Simulation summary

With DFT-HSE06, we obtain for Pb₃Ge₂S₃Se₂ [R3m] (remark: doubtful: the cells may differ in a second way, such as a distortion that only some of them made, so their differences needn't come from the stated change) a calculated smallest direct gap of 0.868 eV.

Calculations on AgAlO2 [P63/mmc] with DFT-PBEsol yield a lowest optical phonon at the zone centre (negative if imaginary) of 48.57 cm⁻¹, a mean electronic relative permittivity of 5.947, a long-wavelength refractive index (mean over directions) of 2.439 and a birefringence (extraordinary less ordinary index) of -0.172.